First-principles data

r2SCAN meta-GGA run on LiCaGdSe3 in C2/m finished: distance to the next valence band of its spin = 0.16 eV
r2SCAN meta-GGA run on TmNiSn in Pnma finished: reflectance (450 nm) = 43 %, reflectance (550 nm) = 44 %, reflectance (633 nm) = 50 %, reflectance (650 nm) = 51 %
r²SCAN+U+rVV10 run on MnK₂CsCl₅ in #140 finished: electron effective mass = 41.00 electron masses
r²SCAN+rVV10 run on ScCuTlBr₆ in #5 finished: hole mass (at 6° from [10−1]) = 0.96 m_e, hole mass (at 8° from [101]) = 3.5 m_e, hole mass (along b) = 4.1 m_e